Al₂CuPt₂Ti (P2/m, #10), (110)-oriented surface, slab thickness = 3.8 Å; HSEsol; calculated electronic band gap 0.0 eV